{"formula": "an N vacancy near the interface of pseudomorphic Al0.25Ga0.75N on GaN(0001)", "case": "1.6 Å into the Al0.25Ga0.75N from interface 2, the N face, (000-1), of GaN against Al0.25Ga0.75N, at a site bonded to 1 Al + 3 Ga", "xc": "HSE", "remark": "one site in one model", "net spin magnetic moment in charge state +3 [μB]": 0.00, "shortest distance between Ga atoms on opposite sides of the vacancy, charge state +3 [Å]": 3.91}
{"formula": "free-standing Janus MoSSe ML (2H) containing S at one Se site", "xc": "HSE", "remark": "such sites, shapes and spins missed their lab check", "net magnetic moment from spin at q = 0 [μB]": 0.0}
{"formula": "titanium interstitial embedded in the layer of an unsupported 2H-MoSe2 monolayer", "xc": "HSE", "remark": "the same atoms are lower as another defect; such sites, shapes and spins missed their lab check", "net magnetic moment from spin at q = +1 [μB]": 1, "nearest-neighbor Ti–Se distance in charge state +1 [Å]": 2.36, "Bader (QTAIM) charge of the Ti atom, q = +1 [e]": 1.43, "net magnetic moment from spin at q = 0 [μB]": 0.0, "nearest-neighbor Ti–Mo distance in charge state 0 [Å]": 2.35, "Bader (QTAIM) charge of the Ti atom, q = 0 [e]": 1.33}
{"formula": "substitutional Zn on an Hf site near the amorphous HfO2/amorphous InGaZn4O7 interface", "case": "within a-HfO2, 1.0 Å beyond interface 1, first shell of 5 O", "xc": "HSE", "remark": "one site in one model", "net spin magnetic moment in charge state -2 [μB]": 0.00, "nearest-neighbor distance of the Zn atom, to O, charge state -2 [Å]": 1.938, "q_IAO(Zn), charge state -2 [e]": 1.49}
{"formula": "one H atom on free-standing monolayer h-BN with a divacancy", "case": "permeation TS", "xc": "rev-vdW-DF2 on r2SCAN+rVV10 geometries", "total spin magnetic moment [μB]": 1}
{"formula": "O vacancy with added N near the amorphous SiO2/amorphous InGaZnO4 interface", "case": "0.3 Å deep in a-SiO2, measured from interface 1", "xc": "HSE", "remark": "one site in one model", "net spin magnetic moment in charge state +3 [μB]": 2, "nearest-neighbor distance of the N atom, to O, charge state +3 [Å]": 1.249, "q_IAO(N), charge state +3 [e]": -0.02, "max. Hirshfeld spin per atom (N, q = +3) [μB]": 1.25}
{"formula": "V_O near the interface of SiO2 and Si3N4, with SiO2 on top", "case": "within a-Si3N4, 0.2 Å beyond interface 1, first shell of 2 Si", "xc": "HSE", "remark": "one site in one model; the carrier is trapped on other atoms nearby", "net spin magnetic moment in charge state -1 [μB]": 1, "shortest distance between Si atoms on opposite sides of the vacancy, charge state -1 [Å]": 2.42, "max. Hirshfeld spin per atom (Si, q = -1) [μB]": 0.51}
{"formula": "threefold-coordinated N with a dangling bond (bonded to three Al) near the Al2O3/Al0.25Ga0.75N(0001) interface", "case": "d = 1.3 Å into Al0.25Ga0.75N, interface 2: N-polar Al0.25Ga0.75N(000-1)/Al2O3", "xc": "HSE", "remark": "one site in one model", "net spin magnetic moment in charge state +1 [μB]": 2, "nearest-neighbor distance of the N atom, to Al, charge state +1 [Å]": 1.885, "q_IAO(N), charge state +1 [e]": -0.73, "max. Hirshfeld spin per atom (N, q = +1) [μB]": 0.72}
{"formula": "Si vacancy near the interface of SiO2 on 4H-SiC(11-20)", "case": "0.7 Å into the 4H-SiC from interface 2, at a site bonded to 3 C + 1 O", "xc": "HSE", "remark": "one site in one model; the defect moves or rebonds away from this site", "net spin magnetic moment in charge state -1 [μB]": 1, "minimum O-C distance across the vacancy (q = -1) [Å]": 1.41, "max. Hirshfeld spin per atom (C, q = -1) [μB]": 0.54}
{"formula": "Ga on As's site near the interface of pseudomorphic Al0.25Ga0.75As on GaAs(001)", "case": "in the Al0.25Ga0.75As, 4.9 Å away from interface 1, site bonded to 1 aluminum and 3 gallium atoms", "xc": "HSE", "remark": "one site in one model", "net spin magnetic moment in charge state 0 [μB]": 2, "minimum bond length at the Ga atom (Ga–Ga bond), charge state 0 [Å]": 2.394, "q_IAO(Ga), charge state 0 [e]": -0.21, "max. Hirshfeld spin per atom (Ga, q = 0) [μB]": 0.50}
{"formula": "an adatom of Si on free-standing monolayer 2H-WSe2", "xc": "HSE", "remark": "such sites, shapes and spins missed their lab check", "net magnetic moment from spin at q = +2 [μB]": 0.0, "nearest-neighbor Si–Se distance in charge state +2 [Å]": 2.43, "h_Si above the outer atomic plane (q = +2) [Å]": 1.37, "Bader (QTAIM) charge of the Si atom, q = +2 [e]": 1.03, "net magnetic moment from spin at q = +1 [μB]": 1, "nearest-neighbor Si–Se distance in charge state +1 [Å]": 2.46}
{"formula": "In on Si's site with added H near the interface of SiO2 on Si(001)", "case": "3.6 Å into the Si from interface 1", "xc": "HSE", "remark": "one site in one model", "net spin magnetic moment in charge state 0 [μB]": 0.00}
{"formula": "atomic argon (one atom) on a freestanding monolayer h-BN nanosheet with a single N-site vacancy", "case": "penetration transition state, optimized defect has two distinct faces, one denoted upper", "xc": "RPBE-D3(0) on r2SCAN+rVV10 geometries", "total spin magnetic moment [μB]": 1, "size of the largest atomic moment that opposes the main one (in its PAW sphere) [μB]": 0.34, "size of the largest atomic moment (in its PAW sphere) [μB]": 0.36}
{"formula": "h-BN (monolayer, free-standing), defect: Cl_N", "xc": "HSE", "remark": "such sites, shapes and spins missed their lab check", "net magnetic moment from spin at q = +2 [μB]": 0.0, "nearest-neighbor Cl–B distance in charge state +2 [Å]": 1.98, "Bader (QTAIM) charge of the Cl atom, q = +2 [e]": -0.66, "net magnetic moment from spin at q = +1 [μB]": 1, "nearest-neighbor Cl–B distance in charge state +1 [Å]": 1.96, "Bader (QTAIM) charge of the Cl atom, q = +1 [e]": -0.70}
{"formula": "Si vacancy near the heterointerface of Si0.5Ge0.5 coherently grown on Si(001)", "case": "3.4 Å from interface 1 into the Si, bonded to 4 Si atoms", "xc": "HSE", "remark": "one site in one model", "net spin magnetic moment in charge state -2 [μB]": 0.00, "shortest distance between Si atoms on opposite sides of the vacancy, charge state -2 [Å]": 2.62}
{"formula": "freestanding monolayer 2H-MoS2 with CH at the S site", "xc": "HSE", "remark": "such sites, shapes and spins missed their lab check", "net magnetic moment from spin at q = 0 [μB]": 1, "net magnetic moment from spin at q = -1 [μB]": 0.0}